First-principles data

When trigonal ZrWAg<sub>2</sub>S<sub>4</sub> (space group P3m1) (at 1.5 GPa) is calculated with PBE+D3(BJ), the volume is 17.9 Å³/atom. When tetragonal AuLi<sub>2</sub>AsSe<sub>4</sub> (space group P-42m) is calculated with DFT (PBEsol), the lowest optical phonon at the zone centre (negative if imaginary) is 20.04 cm⁻¹. When Cr3Si-type Nb<sub>3</sub>Sb ((001) in-plane biaxial strain of -3.6%) is calculated with DFT (LDA), the density is 9.903 g/cm³, the mean distance to the nearest neighbour is 2.609 Å, the shortest distance from Nb to its first shell of neighbours is 2.479 Å, the longest distance from Nb to its first shell of neighbours is 3.216 Å and the strain normal to the (001) plane is 2.632 %. Measurements on unstrained Nb3Sb (β-W, Pm-3n) find a density of 9.126 g/cm³. We ran DFT (r2SCAN) on rhombohedral Cd<sub>2</sub>Ge<sub>2</sub>N<sub>3</sub>I<sub>3</sub> (space group R3) and found that its density is 5.355 g/cm³, its mean distance to the nearest neighbour is 2.299 Å, its lattice constant a is 5.768 Å, its lattice constant c is 25.60 Å and its mean distance from the I site to its 2 nearest neighbours is 3.116 Å.